| Compound | Space group | Functional | Result |
|---|---|---|---|
| MnFeRuSi | F-43m | r²SCAN | interband imaginary permittivity ε″ at 0.5 eV 52; interband imaginary permittivity ε″ at 0.75 eV 47; interband imaginary permittivity ε″ at 1 eV 30; interband imaginary permittivity ε″ at 1.25 eV 21; interband imaginary permittivity ε″ at 1.5 eV 20; interband imaginary permittivity ε″ at 2 eV 23 |
| Au3In2Bi | No. 63 | r²SCAN | interband imaginary permittivity ε″ at 3 eV 8.2; interband imaginary permittivity ε″ at 5 eV 4.2 |